DFT results

Compound; Space group; Case; Functional; Remark; Substitution energy [eV]
Hf2Zr3C2N3; R3m, rhombohedral; substitutional boron impurity at the carbon site (B_{C}) (next to 3 Hf and 3 Zr), 1/8 substitution; DFT (PBEsol); doubtful; 1.18